DFT results

1. RhMnSe4 in P2/m, two-dimensional structure, 1L: r2SCAN+rVV10 formation enthalpy -0.5 eV per atom
2. CuAgIrBr6 in R3: rVV10 formation enthalpy -0.5 eV per atom
3. Mn2CoAl in F-43m: MS-B86bl formation enthalpy -0.2 eV per atom
4. Cu3Si2 in R-3m: AM05 (remark: doubtful: it includes the strain energy of another functional's geometry) formation enthalpy 0.0 eV per atom
5. Rb2KAt3 in P-3m1: r2SCAN formation enthalpy -1.7 eV per atom
6. HfZrW2C4 in C2/m: PBEsol formation enthalpy -0.5 eV per atom
7. Ga3AlAs2Sb2 in Amm2: BEEF-vdW formation enthalpy -0.2 eV per atom
8. KAuSe in Cmcm: PBEsol formation enthalpy -0.7 eV per atom